{"compound": "bilayer of a-Al2O3 on top of a-InGaZn4O7", "system": "model's only Zn atom bonded to six O in the amorphous InGaZn4O7 in a stack", "method": "PBEsol on HSE06 geometries", "remark": "atoms' shifts narrowly missed their lab check; one small model of the interface", "initial-state Zn 2p chemical shift referenced to the mean peak position inside the amorphous InGaZn4O7 layer [eV]": -0.72}